When Gd2WO6 in P2/c (at 600 K) is calculated with DFT (r2SCAN), the median free path (heat carriers) is 19 nm, the median speed (heat carriers) is 2.6 km/s and the median lifetime (heat carriers) is 6.1 ps.

We ran r²SCAN+U on Ca2Mn(PO4)2·2H2O in P-1 (at T = 600 K) and found that its median free path (heat carriers) is 5.2 nm, its median speed (heat carriers) is 3.3 km/s and its median lifetime (heat carriers) is 1.5 ps.

When HfNBr in Pmmn (at T = 600 K) is calculated with r²SCAN+rVV10, the median free path (heat carriers) is 7.0 nm, the median speed (heat carriers) is 2.5 km/s and the median lifetime (heat carriers) is 3.7 ps.

When BaEu2PdO5 in P4/mbm (at 300 K) is calculated with DFT (r2SCAN), the median free path (heat carriers) is 7.1 nm, the median speed (heat carriers) is 2.3 km/s and the median lifetime (heat carriers) is 3.4 ps.

We ran DFT (r2SCAN) on olivine-type NaEuGeO4 (at T = 600 K) and found that its median free path (heat carriers) is 14 nm, its median speed (heat carriers) is 2.5 km/s and its median lifetime (heat carriers) is 5.5 ps.

We ran r²SCAN+rVV10 on α-MgCl2 in R-3m (at 300 K) and found that its median free path (heat carriers) is 16 nm, its median speed (heat carriers) is 3.2 km/s and its median lifetime (heat carriers) is 4.3 ps.

When VSb2O5 in Pnma (at 300 K) is calculated with r²SCAN+U, the median free path (heat carriers) is 12 nm, the median speed (heat carriers) is 2.0 km/s and the median lifetime (heat carriers) is 6.5 ps.

When Ta2O5 in Cm (at 600 K) is calculated with DFT (r2SCAN), the median free path (heat carriers) is 6.4 nm, the median speed (heat carriers) is 2.5 km/s and the median lifetime (heat carriers) is 2.4 ps.

We ran r²SCAN+U on Ni2Ge3O8 in C2/m (at T = 300 K) and found that its median free path (heat carriers) is 100 nm, its median speed (heat carriers) is 3.9 km/s and its median lifetime (heat carriers) is 23 ps.

We ran DFT (r2SCAN) on PdAu2O4 in P4/ncc (at T = 300 K) and found that its median free path (heat carriers) is 58 nm, its median speed (heat carriers) is 2.4 km/s and its median lifetime (heat carriers) is 24 ps.

When Ba3CuPtO6 in C2/c (at T = 300 K) is calculated with DFT (r2SCAN), the median free path (heat carriers) is 35 nm, the median speed (heat carriers) is 2.3 km/s and the median lifetime (heat carriers) is 14 ps.

We ran DFT (r2SCAN) on NaAgO in I4/mmm (at T = 300 K) and found that its median free path (heat carriers) is 33 nm, its median speed (heat carriers) is 1.9 km/s and its median lifetime (heat carriers) is 17 ps.